First-principles data

Within r2SCAN+rVV10, for its lowest face, CaN4 [I4_1/amd] is found to have a surface energy γ of 0.34 J m-2 and a work function Φ of 2.31 eV.
The (11-24) surface of NaCuS [P63/mmc] was studied in the study of adsorption in HSE06 (starting from r2SCAN's structures), where its CO adsorption energy (HSE06) equals -0.45 eV.
Within r2SCAN+rVV10, CGeTh2 [R-3m] is found to have a total magnetic moment per atom of 0.00 Bohr magnetons per atom.
Within r2SCAN meta-GGA, Ru3V(0001) [P6_3/mmc] is found to have a γ_surf of 2.29 J m-2.
ScWC2 [R-3m] was studied in r2SCAN meta-GGA, where its formation energy from the elements equals -0.48 eV/atom.
La2O4Zn [I4/mmm] was studied in r2SCAN+rVV10, where its total magnetic moment per atom equals 0.00 Bohr magnetons per atom.
Within DFT (PBEsol), NiOTh [Cmcm] is found to have a formation energy from the elements of -1.96 eV/atom.
The (10-10) surface of KBa2PCl2 [P63mc] was studied in band alignment in G0W0 (on r2SCAN's bands) (remark: about 0.9 eV less on a face of like energy), where its IP (G0W0) equals 4.17 eV and its one-shot GW electron affinity at the most stable facet equals 1.43 eV.
Within r2SCAN meta-GGA, Ga5InPt6 [P6/mmm] is found to have a bulk modulus B of 158 GPa.
B36TmV17 [P6/mmm] was studied in DFT (PBEsol), where its G equals 248 GPa and its Young's modulus E equals 580 GPa.
Within r2SCAN meta-GGA, K2NaO4Sb [P2/c] is found to have a bulk modulus B of 69 GPa.
C36 TaZn2 [P6_3/mmc] was studied in r2SCAN meta-GGA, where its average volume per atom equals 14.5 Å^3/atom.
Be2GaPN4 [Pc] was studied in an optimally tuned hybrid (PBE-based), where its tuned percentage of short-range HF exchange equals 27.2 % and its WF spread Ω for the orbital used to tune the hybrid equals 1.33 Å².
Within r2SCAN, at 300 K, Cs12Ag6Bi5AuCl36 [C2/m] is found to have an electron DOS mass of 5.98 m0 and a hole DOS mass of 0.78 m0.
NaNb3O8 [P21/m] was studied in r2SCANh, where its computed bandgap equals 3.65 eV.
H3NO3W [Pc] was studied in HSE06 hybrid DFT, where its computed direct band gap equals 3.42 eV.